{"formula": "germanium–oxygen bond rupture by the combined action of HF and H₃O⁺ in water for the GeF₃–OSi(OH)₃ cluster representing germanium silicate", "case": "3 further explicit waters, etchant at 1 mol/L, its parts already together, associative path", "xc": "ωB97M-V/C-PCM//B3LYP-D4", "remark": "this method missed its lab check; no saddle was found, so a constrained structure stands in for it", "Gibbs free energy of the first transition state (Ge-F bond formation and H transfer) relative to the separated reactants at 25 °C [kJ/mol]": 30.5}
{"formula": "Zr(OH)₃-OSi(OH)₃ + HF₂⁻ reaction in water (Zr–O bond breaking, Zr silicate cluster model)", "case": "3 further explicit waters, etchant at 1 mol/L, a path on which the metal first binds the new group", "xc": "r²SCAN-D4/SMD//B3LYP-D4", "remark": "this method missed its lab check; includes the metal's uptake of water; the metal may hold too few waters; forms with a further bridge, which can be much lower, were left out", "ΔG_TS1 relative to the sum of the isolated reactants (Zr–F bond making, T = 25 °C) [kJ/mol]": -31.0}
{"formula": "attack of HF₂⁻, accompanied by NH₄⁺, that cleaves the Ta–O bond of TaO(OH)₂-OTaO(OH)₂ (a molecular model of Ta₂O₅) in water", "case": "3 further explicit waters, etchant at 1 mol/L, its parts already together, a path on which the metal first binds the new group", "xc": "PBE0-D3(BJ)/SMD//B3LYP-D4", "remark": "this method missed its lab check; in ωB97M-V/SMD it lies below a neighboring minimum, so is no barrier from that side; includes the metal's uptake of water; the metal may hold too few waters; forms with a further bridge, which can be much lower, were left out", "Gibbs free energy of the first transition state (Ta-F bond formation and H transfer) relative to the separated reactants at 25 °C [kJ/mol]": -52.7}
{"formula": "hydrolysis of the Si–F bond of Si(OH)₃-F in water", "case": "no further explicit waters, etchant at 1 mol/L, associative path", "xc": "PBE0-D3(BJ)/SMD//B3LYP-D4", "remark": "this method missed its lab check; in ωB97M-V/SMD it lies below a neighboring minimum, so is no barrier from that side", "ΔG_TS1 relative to the sum of the isolated reactants (Si–O bond making, T = 25 °C) [kJ/mol]": 38.0}
{"formula": "aqueous reaction in which H₂O₂ combined with HF oxidizes the silicon–silicon bond of SiH(SiH₃)F-SiH₃ (a molecular model of silicon)", "case": "3 further explicit waters, etchant at 1 mol/L, its parts already together, multistep oxidation", "xc": "DLPNO-CCSD(T)/CBS//B3LYP-D4 plus ωB97M-V/SMD solvation", "remark": "this method missed its lab check; in ωB97M-V/SMD it lies below a neighboring minimum, so is no barrier from that side", "Gibbs free energy of the first transition state (Si-O bond formation and H transfer) relative to the separated reactants at 25 °C [kJ/mol]": 51.8}
{"formula": "the aqueous cleavage of the Ge-Si bond of GeH(SiH3)(OH)-SiH3 (a cluster model of SiGe) by NH2O⁻", "case": "3 further explicit waters, etchant at 1 mol/L, direct path with no adduct", "xc": "PBE0-D3(BJ)/SMD//B3LYP-D4", "remark": "this method missed its lab check; no saddle was found, so a constrained structure stands in for it", "Gibbs free energy of the first transition state (Ge-O bond formation and Ge-Si bond cleavage) relative to the separated reactants at 25 °C [kJ/mol]": 89.2}
{"formula": "the aqueous cleavage of the Si-O bond of Si(OSiH3)2(CH3)-OSiH3 (a cluster model of a low-k organosilicate) by water (helped by acetic acid)", "case": "3 further explicit waters, etchant at 1 mol/L, associative path", "xc": "LC-ωPBE-D3(BJ)/SMD//B3LYP-D4", "remark": "this method missed its lab check; in ωB97M-V/SMD it lies below a neighboring minimum, so is no barrier from that side", "ΔG_TS1 relative to the sum of the isolated reactants (Si–O bond making, T = 25 °C) [kJ/mol]": 76.1}
{"formula": "cleavage of the Si–C bond in SiF₃-CH₂SiH₃ (model cluster for SiC or SiCO) by aqueous NH₂O⁻", "case": "3 further explicit waters, etchant at 1 mol/L, associative path", "xc": "DLPNO-CCSD(T)/CBS//B3LYP-D4 plus ωB97M-V/SMD solvation", "remark": "this method missed its lab check; no saddle was found, so a constrained structure stands in for it", "ΔG‡(TS1) relative to separated reactants (Si–O formation + 2 H transfers, 25 °C) [kJ/mol]": 43.8}
{"formula": "Si(OH)F₂-CH₂SiH₃ Si-C bond oxidation by peracetic acid (PAA) in water, cluster model of SiC or SiCO", "case": "3 further explicit waters, etchant at 1 mol/L, multistep oxidation", "xc": "PBE0-D3(BJ)/SMD//B3LYP-D4", "remark": "this method missed its lab check; in ωB97M-V/SMD it lies below a neighboring minimum, so is no barrier from that side", "Gibbs free energy of the first transition state (Si-O bond formation and H transfer) relative to the separated reactants at 25 °C [kJ/mol]": 49.4}
{"formula": "aqueous cleavage of the Si-O bond of Si(OH)3-OAl(OH)3⁻ (a cluster model of a silicate of Al) by HF with H3O⁺", "case": "3 further explicit waters, etchant at 1 mol/L, its parts already together, associative path", "xc": "LC-ωPBE-D3(BJ)/SMD//B3LYP-D4", "remark": "this method missed its lab check; includes the metal's uptake of water; the metal may hold too few waters; forms with a further bridge, which can be much lower, were left out", "ΔG_TS1 relative to the sum of the isolated reactants (Si–F bond making, T = 25 °C) [kJ/mol]": 0.8, "G(first intermediate, adduct) − G(separated reactants) at 25 °C [kJ/mol]": -6.9, "relative Gibbs energy of TS2 (2 H transfers, 25 °C, separated reactants = 0) [kJ/mol]": -3.6}
{"formula": "the aqueous cleavage of the Sn-O bond of Sn(OH)3-OGa(OH)2(H2O) (a cluster model of an oxide of In, Ga, Zn or Sn, such as IGZO or ITO) by H2O2 (keeping its O-O bond)", "case": "3 further explicit waters, etchant at 1 mol/L, a path on which the metal first binds the new group", "xc": "ωB97M-V/SMD//B3LYP-D4", "remark": "this method missed its lab check; includes the metal's uptake of water; the metal may hold too few waters; forms with a further bridge, which can be much lower, were left out", "ΔG_TS1 relative to the sum of the isolated reactants (Sn–O bond making, T = 25 °C) [kJ/mol]": -39.1, "Gibbs free energy of the first intermediate (bond intact, new non-water ligand on the metal) relative to the separated reactants at 25 °C [kJ/mol]": -64.1, "ΔG(separated reactants → TS2) at 25 °C (H transfer) [kJ/mol]": -54.7}
{"formula": "aqueous oxidation of the Si-Si bond of SiH2-SiH2 in the ring SiH2(SiH2)5 (a cluster model of amorphous silicon) by H2O2", "case": "3 further explicit waters, etchant at 1 mol/L, multistep oxidation", "xc": "r²SCAN-D4/SMD//B3LYP-D4", "remark": "this method missed its lab check; in ωB97M-V/SMD it lies below a neighboring minimum, so is no barrier from that side", "ΔG‡(TS1) relative to separated reactants (Si–O formation + 2 H transfers, 25 °C) [kJ/mol]": 86.5}
{"formula": "aqueous reaction in which the HO₂⁻ anion oxidizes the silicon–germanium bond of the SiGe model cluster SiF₃-Ge(GeH₃)₃", "case": "3 further explicit waters, etchant at 1 mol/L, multistep oxidation", "xc": "ωB97M-V/C-PCM//B3LYP-D4", "remark": "this method missed its lab check; no saddle was found, so a constrained structure stands in for it", "ΔG_TS1 relative to the sum of the isolated reactants (Si–O bond making, T = 25 °C) [kJ/mol]": 30.3}
{"formula": "H₃PO₄ attack on a SnF₃-OSn(OH)₃ cluster representing SnO₂ with Sn–O bond rupture in aqueous medium", "case": "3 further explicit waters, etchant at 1 mol/L, a path on which the metal first binds the new group", "xc": "r²SCAN-D4/SMD//B3LYP-D4", "remark": "this method missed its lab check; no saddle was found, so a constrained structure stands in for it; includes the metal's uptake of water; the metal may hold too few waters; forms with a further bridge, which can be much lower, were left out", "ΔG_TS1 relative to the sum of the isolated reactants (Sn–O bond making, T = 25 °C) [kJ/mol]": -132.7, "ΔG_TS2 relative to the free reactants (Sn-O breaking, T = 25 °C) [kJ/mol]": -126.8}
{"formula": "wet-etch step in which HF and H₃O⁺ in water jointly break the Al-N bond of the AlN cluster model Al(OH)₂(H₂O)-NHAl(OH)₂(H₂O)", "case": "3 further explicit waters, etchant at 1 mol/L, its parts already together, a path on which the metal first binds the new group", "xc": "ωB97M-V/SMD//B3LYP-D4", "remark": "this method missed its lab check; includes the metal's uptake of water; the metal may hold too few waters; forms with a further bridge, which can be much lower, were left out", "ΔG_TS1 relative to the sum of the isolated reactants (Al–F bond making, T = 25 °C) [kJ/mol]": -50.1, "ΔG of the product complex vs. separated reactants (25 °C) [kJ/mol]": -150.1}
{"formula": "HF cleavage of the Si-O bond of Si(CH₂CH₂CF₃)(CH₃)₂-OSiH₃, a cluster model of a silylated oxide or low-k film, in water", "case": "3 further explicit waters, etchant at 1 mol/L, associative path", "xc": "PBE0-D3(BJ)/SMD//B3LYP-D4", "remark": "this method missed its lab check; in ωB97M-V/SMD it lies below a neighboring minimum, so is no barrier from that side", "ΔG‡(TS1) relative to separated reactants (Si–F formation + 2 H transfers, 25 °C) [kJ/mol]": 109.5, "Gibbs energy change from the separated reactants to transition state 2 (Si–O bond scission accompanied by 2 hydrogen transfers) at 25 °C [kJ/mol]": 107.6}